Calculated properties

Ca5MgTe5S (space group Cm); HSE; shortest Ca nearest-neighbour distance 2.941 Å; distance from Ca to its farthest first-shell neighbor 3.320 Å